formula & system & method & Cu IAO atomic charge [e] & IAO charge on the NO$_2$ ligand [e] & IAO charge per coordinated H2O (avg.) [e] & intrinsic atomic orbital (IAO) charge of the most positive hydrogen [e] & Cu spin population \\
\hline
aqueous [Cu(NO2)(H2O)5]⁺ & octahedral, doublet, ligand bound by 1 N; ligand, in any protonation state: nitrite & ωB97M-V/SMD//B3LYP-D4 with no outer waters & 1.38 & -0.70 & 0.06 & 0.440 & 0.74 \\